tetragonal Au<sub>2</sub>Zn<sub>2</sub>In (space group I4/mmm), neutral Zn<sub>In</sub> center, supercell size: 25 atoms by PBEsol => near-Fermi-level density of states (DOS, window half-width ≈ 0.4 eV) 0.319 states/eV per atom